Computed values

Task: estimate the r²SCAN+rVV10 with HSE06 band edges result for H at an interstitial site (Hᵢ) in Zn₄TeSe₃ (P-43m, cubic) (under the most favorable growth conditions for the defect).
Answer: formation energy with Fermi level at valence band top (charge +1) 0.93 eV, formation energy with Fermi level at valence band top (charge 0) 2.70 eV and formation energy with Fermi level at valence band top (charge -1) 3.34 eV